compound	space group	case	functional	density of states within about 0.4 eV of the Fermi level [states/eV per atom]
ThSi2-type yttrium disilicide	I4₁/amd, No. 141	-	r²SCAN+D3(BJ)-ATM	0.413
In₃Ga₃AsSb₅	Cm, No. 8	neutral Inᵢ defect, periodic cell with 36 atoms	r²SCAN+SOC	0.126